- film of Hf0.5Zr0.5O2 on SiO2-covered Si(001), O atom (bonded to 1 Si at 1.57 Å and 1 Zr at 2.01 Å with an angle of 125°; 0.2 Å into the amorphous Hf0.5Zr0.5O2 from the SiO2/Hf0.5Zr0.5O2 interface nearest the channel's upper face) in a stack: hybrid DFT (HSE06) (remark: one small model of the interface) IAO-derived net atomic charge q(O) in the ground state -0.86 e
- single SnSe sheet adopting the SnS crystal structure, biaxial strain of +1%, optimized from a polar starting geometry: DFT (r2SCAN) (remark: not checked against measurements) armchair 2D stress σ_ac (positive = tensile) 0.31 N/m, normal component of the 2D stress tensor along zigzag (tension-positive convention) 0.53 N/m
- C2H5OH adsorbed on bare Ti(0001), coverage 0.84 per nm², reacted: split into C2H5O (on Ti) and H (on Ti), 1 O-H bond opened: rev-vdW-DF2 (remark: the same calculation in r2SCAN+rVV10 missed its lab check; the program warned about an electronic state; other products may be lower) reactive adsorption energy relative to the gas-phase molecule (negative = exothermic) -3.76 eV
- the gas-phase dissociation SeO2F⁻ → SeO2 + F⁻: ωB97M-V//ωB97X-D3(BJ) (remark: not checked against measurements) dissociation energy at 0 K 2.88 eV
- gas-phase reaction AlCl2(NHiPr) → AlCl2(NH2) + propene: CCSD(T)//PBE0-D3(BJ) (remark: not checked against measurements) enthalpy of activation, ΔH‡, at T = 298 K for one step 319.6 kJ mol⁻¹
- the aqueous cleavage of the Ti-N bond of Ti(NH2)3-NHTi(NH2)3 (a cluster model of a nitrogen-rich nitride of Ti) by HF, 3 further explicit waters, etchant at 1 mol/L, a path on which the metal first binds the new group: ωB97M-V/SMD//B3LYP-D4 (remark: this method missed its lab check; includes the metal's uptake of water; the metal may hold too few waters; forms with a further bridge, which can be much lower, were left out) ΔG of the reactant complex vs. separated reactants (25 °C) -378.0 kJ mol⁻¹, Gibbs free energy change at 25 °C from the separated reactants to transition state 1 (Ti-F bond-forming step) -376.5 kJ mol⁻¹, G_rel of the intermediate after coordination of a new non-water ligand to the metal and before bond cleavage (25 °C, reference: separated reactants) -417.6 kJ mol⁻¹, Gibbs energy at 25 °C of the second transition state, where the titanium–nitrogen bond breaks, referenced to infinitely separated reactants -391.6 kJ mol⁻¹, G(product complex) − G(separated reactants) at 25 °C -404.6 kJ mol⁻¹
- amorphous In-Ga-Zn oxide (In:Ga:Zn = 2:1:2), O atom (bonded to 3 In at 2.05 to 2.15 Å), defect-free, quenched sample 3: HSE06 on r2SCAN geometries (remark: such values missed their lab check; a learned potential made the glass) electric quadrupole coupling constant C_Q of the O-17 nucleus 6.00 MHz
- the aqueous cleavage of the Sb-O bond of Sb(OH)2-OSb(OH)2 (a cluster model of the native oxide of a III-V compound of Sb) by water, 3 further explicit waters, in pure water, an alternative to the lowest path found, associative path: LC-ωPBE-D3(BJ)/SMD//B3LYP-D4 (remark: this method missed its lab check; rough, as a constrained structure stands in for a saddle) activation free energy at 25 °C (largest rise from the reactants or any earlier minimum) 84.1 kJ mol⁻¹
- alpha-Al2O3 [R-3c], C on Al's site, charge +3, spin 1, about C1 symmetry, nucleus: Al with 6 O at 1.83 to 1.99 Å, 1.88 Å from the atom with the most spin: hybrid DFT (HSE06) (remark: the isotropic part lacks core polarization) smallest-magnitude principal value of the ²⁷Al hyperfine tensor -11.5 MHz, intermediate-magnitude principal value of the ²⁷Al hyperfine tensor -13.2 MHz, principal ²⁷Al hyperfine coupling of largest magnitude -13.5 MHz
- gas-phase reaction MoO2Br2 + SiH(OSiH3)3 → MoH(O)2Br + SiBr(OSiH3)3, second reactant: a molecular model of a hydride; surface modeled: silica: ωB97M-V//ωB97X-D3(BJ) (remark: not checked against measurements) reaction enthalpy ΔH_r (298 K) 27.0 kJ mol⁻¹, free enthalpy of reaction Δ_rG at 100 °C and 1 bar 20.2 kJ mol⁻¹, free enthalpy of reaction Δ_rG at 200 °C and 1 bar 18.6 kJ mol⁻¹, free enthalpy of reaction Δ_rG at 300 °C and 1 bar 17.0 kJ mol⁻¹, free enthalpy of reaction Δ_rG at 400 °C and 1 bar 15.5 kJ mol⁻¹
- cubic GaP, Mg_Ga-H_i pair, lowest-energy configuration for each charge state: DFT (r2SCAN) (remark: not checked against measurements) lowest principal elastic dipole moment at charge 0 (positive sign: defect expands the lattice) 7.9 eV, intermediate eigenvalue of the elastic dipole tensor in charge state 0 (positive for lattice expansion) 8.8 eV, highest principal component of the elastic dipole tensor, P_max (charge state 0, positive for expansion of the host) 8.8 eV
- ZrPtAl [#189], structure optimized with r2SCAN: r2SCAN + spin-orbit coupling + Boltzmann transport with a constant mean free path (remark: the same calculation in r2SCAN missed its lab check; so anisotropic that a polycrystal's value can lie far from the mean) apparent carrier conc. n_Hall at 295 K (from magnitude of avg. R_H) 0.905 ×10²² cm⁻³, Hall mobility μ_H at 295 K per nanometer of mean free path 3.67 cm² V⁻¹ s⁻¹
- gas-phase reaction RuCp2 + SiH(OSiH3)3 → RuHCp + Si(OSiH3)3(cyclo[CHCHCHCHCH]), second reactant: a molecular model of a hydride; surface modeled: silica: PBE0-D3(BJ)//ωB97X-D3(BJ) (remark: not checked against measurements) H(TS) − ΣH(isolated starting reactants) at 298 K for step 2 of 2 on the singlet path 190.4 kJ mol⁻¹
- Si2Cl6 adsorbed on β-Si3N4(0001) with 6.0 F and 6.0 NH per nm², coverage 0.67 per nm², intact: RPBE-D3//r2SCAN+rVV10 (remark: not checked against measurements) adsorption energy E_ads (negative = exothermic) -0.48 eV
- amorphous InGaZnO4 of low density (5.53 g/cm³), O atom (bonded to 1 In and 2 Ga at 1.88 to 2.04 Å), defect-free, quenched sample 6: r2SCAN with semicore states (remark: such values missed their lab check; a learned potential made the glass) electric quadrupole coupling constant C_Q of the O-17 nucleus 6.25 MHz
- (2×2)-O/Ru(0001) (0.25 ML, hcp hollow), Cl atom (bonded to B, and to Ru of the surface) of intact adsorbed BCl3, areal coverage of 0.99 per square nanometer: r2SCAN ΔSCF on r2SCAN+rVV10 geometries (remark: its lab check passed, but had no case like this; at best metastable, as a reacted form is lower) Cl 2p3/2 core-level binding energy relative to E_F (calibrated against one experimental peak) 198.95 eV